A surface Si atom (bonded to H and 3 O; 0.5 Å below the surface's top heavy atom; one of 4 alike) of α-cristobalite SiO2(101) with 4.9 Si-H per nm² was studied in HSE06 ΔSCF on r2SCAN+rVV10 geometries (remark: its lab check passed, but had no case like this), where its Si 2p3/2 XPS binding energy on the vacuum scale with single-line experimental calibration equals 107.99 eV and its ΔBE(Si 2p3/2) vs. the substrate peak equals -0.36 eV.
Within r2SCAN ΔSCF on r2SCAN+rVV10 geometries, a surface Si atom (bonded to 3 Si; 0.7 Å below the surface's top heavy atom; one of 3 alike) of bare Si(111), with adatoms and rest atoms (2×2) (remark: the real surface's full reconstruction is left out) is found to have a Si 2p3/2 XPS binding energy on the vacuum scale with single-line experimental calibration of 103.16 eV, a ΔBE(Si 2p3/2) vs. the substrate peak of -0.92 eV, a Si 2p3/2 CLS in the initial-state approximation, relative to the substrate peak of -0.95 eV and a ΔBE_final(Si 2p3/2) vs. substrate peak of 0.03 eV.
A Si atom (bonded to H and N, and to 2 Ni of the surface) of intact adsorbed SiH3(NEt2) on clean NiAl(110) surface (coverage 1.08 per nm²) was studied in r2SCAN ΔSCF on r2SCAN+rVV10 geometries (remark: its lab check passed, but had no case like this), where its binding energy of the Si 2p3/2 photoemission line (zero at the Fermi level, calibrated using one measured line) equals 100.67 eV.
Within PBEsol ΔSCF on r2SCAN+rVV10 geometries, a surface Si atom (bonded to 4 Ni and Si, and to Cl of the adsorbate; 0.1 Å above the adsorbate-free surface's top heavy atom) beside reacted SiH3Cl (split into SiH3 (on Ni and Si) and Cl (on Si)) on bare NiSi(010), in the setting Pnma, whose b is the shortest axis (coverage 0.89 per nm²) (remark: its lab check passed, but had no case like this; the thin slab distorts; the surface is metastable, as it has a lower form; other products may be lower) is found to have a binding energy of the Si 2p3/2 photoemission line (zero at the Fermi level, calibrated using one measured line) of 100.03 eV and a ΔBE(Si 2p3/2) vs. the substrate peak of 0.26 eV.
A surface Si atom (bonded to 3 N, and to N of the adsorbate; 0.2 Å below the adsorbate-free surface's top heavy atom; one of 3 alike) beside intact adsorbed Hf(NMe2)4 on bare (0001)-oriented β-Si3N4 surface (coverage 0.67 per nm²) was studied in r2SCAN ΔSCF on r2SCAN+rVV10 geometries (remark: its lab check passed, but had no case like this; the surface is metastable, as it has a lower form; partly dissociated, with a bond stretched by over 18%), where its BE(Si 2p3/2) relative to E_vac of the surface prior to adsorption (single-line experimental calibration) equals 107.07 eV, its ΔBE(Si 2p3/2) vs. the substrate peak equals 0.26 eV, its Si 2p3/2 CLS in the initial-state approximation, relative to the substrate peak equals 0.31 eV and its ΔBE_final(Si 2p3/2) vs. substrate peak equals -0.05 eV.
Within r2SCAN ΔSCF on r2SCAN+rVV10 geometries, a surface Si atom (bonded to 3 Co and 3 Si, and to Se of the adsorbate; level with the adsorbate-free surface's top heavy atom) beside reacted H2Se (split into HSe (on Co and Si) and H (on Co)) on bare CoSi2(111), ending in a Si-Co-Si trilayer (coverage 0.91 per nm²) (remark: its lab check passed, but had no case like this; other products may be lower) is found to have a binding energy of the Si 2p3/2 photoemission line (zero at the Fermi level, calibrated using one measured line) of 99.34 eV, a ΔBE(Si 2p3/2) vs. the substrate peak of -0.05 eV, a Si 2p3/2 CLS in the initial-state approximation, relative to the substrate peak of 0.03 eV and a ΔBE_final(Si 2p3/2) vs. substrate peak of -0.08 eV.